Computed values

At the PBEsol level, the Σ19 (331)[1-10] symmetric tilt grain boundary in L12 Al3Sc (remark: not checked against measurements) shows a work of separation (W_sep) of 2.13 J m-2.